Calculated properties

1. La3Si6N11 in P4bm, no. 100: MPB, on r²SCAN with the gap of HSE06 smallest centre-to-centre separation of a waveguide pair at λ = 633 nm 890 nm
2. Ti3Sn7O20 in Cmmm, gap: own, wavelength: 633, height: 127: MPB, on r²SCAN smallest centre-to-centre separation of a waveguide pair at λ = 633 nm 828 nm
3. Ba2LaTaO6 in C2/m, no. 12: MPB, on r²SCAN with the gap of HSE06 smallest centre-to-centre separation of a waveguide pair at λ = 633 nm 1077 nm